First-principles data

Task: estimate the r²SCAN shifted to the HSE06 gap result for caesium tungstate [Pnma].
Answer: photon energy at which the direct absorption coefficient reaches 1 μm⁻¹ 6.66 eV, calculated absorption onset relative to the band gap 0.26 eV, photon energy at which the direct absorption coefficient reaches 10 μm⁻¹ 6.73 eV, direct absorption coefficient at 589 nm 0.00 per μm and limiting efficiency of a 0.5-micrometre-thick solar cell based on the direct absorption spectrum 0.0 %

Task: estimate the r²SCAN shifted to the HSE06 gap + spin-orbit coupling result for Sr3PbBr8 [C222].
Answer: photon energy at which the direct absorption coefficient reaches 1 μm⁻¹ 4.18 eV, calculated absorption onset relative to the band gap 0.08 eV, photon energy at which the direct absorption coefficient reaches 10 μm⁻¹ 4.18 eV, direct absorption coefficient at 589 nm 0.00 per μm and limiting efficiency of a 0.5-micrometre-thick solar cell based on the direct absorption spectrum 0.0 %

Task: estimate the r²SCAN shifted to the HSE06 gap result for BYF [P4/mmm].
Answer: photon energy at which the direct absorption coefficient reaches 1 μm⁻¹ 9.10 eV, calculated absorption onset relative to the band gap 0.66 eV, photon energy at which the direct absorption coefficient reaches 10 μm⁻¹ 10.13 eV, direct absorption coefficient at 589 nm 0.00 per μm and limiting efficiency of a 0.5-micrometre-thick solar cell based on the direct absorption spectrum 0.0 %

Task: estimate the r²SCAN shifted to the HSE06 gap result for RbTbP4O12 [P21/c] (remark: 4f levels left out).
Answer: photon energy at which the direct absorption coefficient reaches 1 μm⁻¹ 8.27 eV, calculated absorption onset relative to the band gap 0.72 eV, photon energy at which the direct absorption coefficient reaches 10 μm⁻¹ 8.56 eV, direct absorption coefficient at 589 nm 0.00 per μm and limiting efficiency of a 0.5-micrometre-thick solar cell based on the direct absorption spectrum 0.0 %